Calculated properties

Calculations on FeAc₂NaS₆ [Fm3̄m, No. 225] with HISS yield a net moment of 0.31 μB/atom. With BEEF-vdW, we obtain for Ru3Co2Ag5 [R-3m] a net moment of 0.81 μB/atom. With BLYP, we obtain for Zn₅CuO₆ [P3m1, No. 156] (remark: doubtful: the smearing may have much effect on the result) a net moment of 0.00 μB/atom. Calculations on Mn₂TiSc [P4/mmm, No. 123] with vdW-DF-cx yield a net moment of 0.63 μB/atom.